First-principles data

Crystal, Symmetry, System, Theory, Remark, Result
La₃CuSiSe₇, P6₃, conduction-band electrons, HSE06+SOC, -, S at carrier concentration 1e+18 cm⁻³ and T = 900 K -620 uV/K; S at carrier concentration 1e+19 cm⁻³ and T = 900 K -422 uV/K; S at carrier concentration 1e+20 cm⁻³ and T = 900 K -226 uV/K; S at carrier concentration 1e+21 cm⁻³ and T = 900 K -43 uV/K
Rb₂HgSnTe₄ (rubidium mercury tin telluride), I-42m, mobile holes (h⁺), HSE06+SOC, -, S at carrier concentration 1e+18 cm⁻³ and T = 900 K 620 uV/K; S at carrier concentration 1e+19 cm⁻³ and T = 900 K 491 uV/K; S at carrier concentration 1e+20 cm⁻³ and T = 900 K 296 uV/K; S at carrier concentration 1e+21 cm⁻³ and T = 900 K 116 uV/K
NbO₂I, Pnma, mobile holes (h⁺), HSE06+SOC, -, S at carrier concentration 1e+18 cm⁻³ and T = 900 K 731 uV/K; S at carrier concentration 1e+19 cm⁻³ and T = 900 K 533 uV/K; S at carrier concentration 1e+20 cm⁻³ and T = 900 K 336 uV/K; S at carrier concentration 1e+21 cm⁻³ and T = 900 K 149 uV/K
Ca₂GaGeP, P2₁/m, conduction-band electrons, HSE06+SOC, -, S at carrier concentration 1e+18 cm⁻³ and T = 900 K 68 uV/K; S at carrier concentration 1e+19 cm⁻³ and T = 900 K -41 uV/K; S at carrier concentration 1e+20 cm⁻³ and T = 900 K -271 uV/K; S at carrier concentration 1e+21 cm⁻³ and T = 900 K -114 uV/K
KHC₃O₂, P2₁/c, conduction-band electrons, r2SCAN+SOC, "The electrons are so heavy that they may hop rather than move in bands, which the calculation assumes", S at carrier concentration 1e+18 cm⁻³ and T = 900 K -789 uV/K; S at carrier concentration 1e+19 cm⁻³ and T = 900 K -590 uV/K; S at carrier concentration 1e+20 cm⁻³ and T = 900 K -391 uV/K; S at carrier concentration 1e+21 cm⁻³ and T = 900 K -186 uV/K
rubidium hexafluorosilicate (Rb₂SiF₆), Fm-3m, mobile holes (h⁺), r2SCAN+SOC, "The holes are so heavy that they may hop rather than move in bands, which the calculation assumes", S at carrier concentration 1e+18 cm⁻³ and T = 900 K 907 uV/K; S at carrier concentration 1e+19 cm⁻³ and T = 900 K 709 uV/K; S at carrier concentration 1e+20 cm⁻³ and T = 900 K 510 uV/K; S at carrier concentration 1e+21 cm⁻³ and T = 900 K 310 uV/K
NaLi2BP2O8, P-1, holes, r2SCAN+SOC, -, S at carrier concentration 1e+18 cm⁻³ and T = 900 K 817 uV/K; S at carrier concentration 1e+19 cm⁻³ and T = 900 K 618 uV/K; S at carrier concentration 1e+20 cm⁻³ and T = 900 K 420 uV/K; S at carrier concentration 1e+21 cm⁻³ and T = 900 K 226 uV/K
silicon monotelluride (SiTe), Cm, conduction-band electrons, HSE06+SOC, -, S at carrier concentration 1e+18 cm⁻³ and T = 900 K -489 uV/K; S at carrier concentration 1e+19 cm⁻³ and T = 900 K -470 uV/K; S at carrier concentration 1e+20 cm⁻³ and T = 900 K -280 uV/K; S at carrier concentration 1e+21 cm⁻³ and T = 900 K -110 uV/K
stibioclaudetite (SbAsO₃), P2₁/c, mobile holes (h⁺), HSE06+SOC, -, S at carrier concentration 1e+18 cm⁻³ and T = 900 K 806 uV/K; S at carrier concentration 1e+19 cm⁻³ and T = 900 K 608 uV/K; S at carrier concentration 1e+20 cm⁻³ and T = 900 K 409 uV/K; S at carrier concentration 1e+21 cm⁻³ and T = 900 K 210 uV/K
BiCdSe₂I, C2/m, conduction-band electrons, r2SCAN+SOC, "The undoped crystal's own electrons and holes change the coefficient by 10 μV/K or more up to 10¹⁸ per cm³ at 900 K, and the second set's often at heavier doping and lower temperature too. Those values hang on the gap, and on giving electrons and holes the same relaxation time. r2SCAN usually makes a gap too narrow. HSE06 gives these bands a gap of 1.58 eV", S at carrier concentration 1e+18 cm⁻³ and T = 900 K -637 uV/K; S at carrier concentration 1e+19 cm⁻³ and T = 900 K -449 uV/K; S at carrier concentration 1e+20 cm⁻³ and T = 900 K -251 uV/K; S at carrier concentration 1e+21 cm⁻³ and T = 900 K -55 uV/K
LaAsS, Pnma, conduction-band electrons, r2SCAN+SOC, "The undoped crystal's own electrons and holes change the coefficient by 10 μV/K or more up to 10¹⁸ per cm³ at 300 K, up to 10¹⁹ at 600 K and up to 10²⁰ at 900 K, and the second set's often at heavier doping and lower temperature too. Those values hang on the gap, and on giving electrons and holes the same relaxation time. r2SCAN usually makes a gap too narrow. HSE06 gives these bands a gap of 0.11 eV", S at carrier concentration 1e+18 cm⁻³ and T = 900 K -56 uV/K; S at carrier concentration 1e+19 cm⁻³ and T = 900 K -81 uV/K; S at carrier concentration 1e+20 cm⁻³ and T = 900 K -117 uV/K
AgAlP₂Se₆, C2, mobile holes (h⁺), r2SCAN+SOC, -, S at carrier concentration 1e+18 cm⁻³ and T = 900 K 704 uV/K; S at carrier concentration 1e+19 cm⁻³ and T = 900 K 507 uV/K; S at carrier concentration 1e+20 cm⁻³ and T = 900 K 316 uV/K; S at carrier concentration 1e+21 cm⁻³ and T = 900 K 152 uV/K
In6WO12, R-3, holes, HSE06+SOC, "The holes are so heavy that they may hop rather than move in bands, which the calculation assumes", S at carrier concentration 1e+18 cm⁻³ and T = 900 K 918 uV/K; S at carrier concentration 1e+19 cm⁻³ and T = 900 K 720 uV/K; S at carrier concentration 1e+20 cm⁻³ and T = 900 K 522 uV/K; S at carrier concentration 1e+21 cm⁻³ and T = 900 K 325 uV/K
CdC10N2H8I2, Cmmm, holes, HSE06+SOC, -, S at carrier concentration 1e+18 cm⁻³ and T = 900 K 668 uV/K; S at carrier concentration 1e+19 cm⁻³ and T = 900 K 469 uV/K; S at carrier concentration 1e+20 cm⁻³ and T = 900 K 269 uV/K; S at carrier concentration 1e+21 cm⁻³ and T = 900 K 57 uV/K
Mg2P2Se6, R-3, holes, HSE06+SOC, -, S at carrier concentration 1e+18 cm⁻³ and T = 900 K 728 uV/K; S at carrier concentration 1e+19 cm⁻³ and T = 900 K 530 uV/K; S at carrier concentration 1e+20 cm⁻³ and T = 900 K 332 uV/K; S at carrier concentration 1e+21 cm⁻³ and T = 900 K 143 uV/K
Sc2O3, R-3c, holes, r2SCAN+SOC, "The holes are so heavy that they may hop rather than move in bands, which the calculation assumes", S at carrier concentration 1e+18 cm⁻³ and T = 900 K 924 uV/K; S at carrier concentration 1e+19 cm⁻³ and T = 900 K 726 uV/K; S at carrier concentration 1e+20 cm⁻³ and T = 900 K 528 uV/K; S at carrier concentration 1e+21 cm⁻³ and T = 900 K 329 uV/K